Calculated properties

HSEsol gives ScRh<sub>3</sub>B<sub>4</sub> (space group P6<sub>3</sub>/m) a N(E) within ~0.4 eV of E<sub>F</sub> of 0.131 states/eV per atom.
r²SCAN predicts that the neutral C vacancy (site 3 of 6) in Ta<sub>3</sub>Nb<sub>2</sub>TiC<sub>6</sub> (space group P1) (24-site supercell, all Δμ = 0 relative to the elemental phases) has a defect formation enthalpy ΔH<sub>f</sub> of 0.70 eV.
TASK predicts that BaCaMgMoO<sub>6</sub> (space group F-43m) (remark: doubtful) has a hole effective mass m<sub>h</sub>* harmonically averaged over directions of 0.955 m₀.
r²SCAN predicts that the neutral Mn vacancy in MnIr<sub>2</sub>Co (space group P4/mmm) (32-atom supercell) has a N(E) within ~0.4 eV of E<sub>F</sub> of 1.073 states/eV per atom, a degree of spin polarisation around E<sub>F</sub> of 11.44 %, a net spin magnetization integrated over the cell of 38.17 Bohr magnetons and a maximum local spin moment of 3.470 Bohr magnetons.